| crystal | system | functional | remark | out-of-plane polar cation-anion offset in cation plane 7 [Å] | out-of-plane polar cation-anion offset in cation plane 8 [Å] |
|---|---|---|---|---|---|
| a shorted capacitor of wurtzite Al0.67Sc0.33N (0001) between Ti-ended TiN(111) electrodes | 8 cation planes thick, ordered alloy with zigzag chains of the rarer cation, rock-salt TiN strained to fit the film, abrupt single-domain model, with Hf in place of all the outermost cations at its top interface, polarized toward the top interface, planes counted from the interface that the polarization points away from | r²SCAN+rVV10 | not checked against measurements; the electrode is strained by up to 5.6% | 0.50 | 0.20 |
| shorted MIM capacitor with a wurtzite Al0.67Sc0.33N(0001) dielectric and Mo(110) electrodes | 8 cation planes thick, ordered alloy with zigzag chains of the rarer cation, bcc Mo strained to fit the film, abrupt single-domain model, polarized from bottom to top, with one N vacancy in the outermost layer at the top interface, one per 83 Å², neutral cell, planes counted from the interface that the polarization points away from | r²SCAN+rVV10 | not checked against measurements | 0.50 | 0.61 |
| shorted MIM capacitor with a wurtzite AlN(0001) dielectric and V(111) electrodes | 8 cation planes thick, bcc V strained to fit the film, abrupt single-domain model, planes counted from the interface that the polarization points away from | r²SCAN+rVV10 | not checked against measurements; an electrode reconstructed | 0.59 | 0.62 |